Computed values

Task: estimate the GW (G0W0@r²SCAN) result for a (1 1 0) slab of GeTe2 (I-42d) (10.3 Å slab).
Answer: calculated minimum vertical band gap 1.236 eV

Q: What does r²SCAN+D4 give for a nanosheet of SiSe (Cmc21) (3-layer slab)?
A: The cleaving energy is 0.24 J/m².